Computed values

1. the reaction Mo((CH3)3CN)2(CH3)Cl* → Mo((CH3)3CN)2Cl* + CH3* on Mo(110): r²SCAN+rVV10//rev-vdW-DF2 (remark: the same calculation in rev-vdW-DF2 missed its lab check; a ligand is bound by another atom than usual; further bonds break past the saddle) activation energy (E_a) relative to the adsorbed reactant state 0.21 eV
2. a-In–Ga–Zn–O with cation ratio In:Ga:Zn = 2:1:3, O atom (bonded to 1 In, 1 Ga and 1 Zn; 3.88 Å from the defect) at interstitial H (charge +1; as a hydroxyl; nearest metals Zn at 2.3 Å, Zn at 2.3 Å, Zn at 2.7 Å, Zn at 2.7 Å and Ga at 2.8 Å): r²SCAN (remark: not checked against measurements; a learned potential made the glass; without the cell's charged background, about 0.2 eV higher per unit of positive charge; with the core hole its sign may differ) ΔE_B(O 1s, initial state) with respect to the pristine-film O average -0.53 eV, O 1s binding energy shift in the initial-state approximation, relative to the same atom without the defect -0.30 eV